DFT results

A Pb substitutional on Sn (PbSn) (site 3 of 3) in PdSn₄ in C2/m, monoclinic (1/24 substitution) was studied in DFT-PBEsol, where its unit-cell parameter a equals 9.069 Å, its b-axis length equals 9.190 Å, its length of lattice vector c equals 5.686 Å, its mean dopant-site bond length (CN = 2) equals 2.901 Å and its volume change per atom equals 0.624 %. A vanadium substitutional on Ti in r-Al₂Ti (1/8 substitution) was studied in DFT (r2SCAN), where its unit-cell parameter a equals 3.936 Å, its length of lattice vector c equals 24.06 Å, its mean dopant-site bond length (CN = 12) equals 2.795 Å and its volume change per atom equals -1.103 %. Within r2SCAN+D3(BJ), Hf₄S₃Se₃Te₂ in P3m1, trigonal is found to have a unit-cell parameter a of 3.745 Å and a length of lattice vector c of 25.00 Å. Bi substituting for Te in Mg2Cd2S3Te in R3m (1 in 4) was studied in DFT (r2SCAN), where its unit-cell parameter a equals 4.190 Å, its length of lattice vector c equals 42.02 Å, its mean dopant-site bond length (CN = 4) equals 2.793 Å and its volume change per atom equals 0.286 %. GeSi₁₃ in R3m, rhombohedral was studied in DFT-PBEsol, where its unit-cell parameter a equals 3.855 Å and its length of lattice vector c equals 66.03 Å. Within DFT (r2SCAN), an In substitutional on Zr (InZr) in Br₂Cl₄Rb₂Zr in C2/m, monoclinic (1/4 substitution) is found to have a unit-cell parameter a of 12.65 Å, a b-axis length of 7.406 Å, a length of lattice vector c of 7.406 Å, a mean dopant-site bond length (CN = 6) of 2.570 Å and a volume change per atom of -0.894 %. Within DFT (r2SCAN), AuPt in P4/nmm, tetragonal is found to have a unit-cell parameter a of 2.818 Å and a length of lattice vector c of 8.233 Å. Within DFT (r2SCAN), a Pb substitutional on Ge (PbGe) in D019 Fe₃Ge in P6₃/mmc, hexagonal (1/6 substitution) is found to have a unit-cell parameter a of 5.252 Å, a length of lattice vector c of 4.270 Å, a mean dopant-site bond length (CN = 12) of 2.722 Å and a volume change per atom of 4.205 %.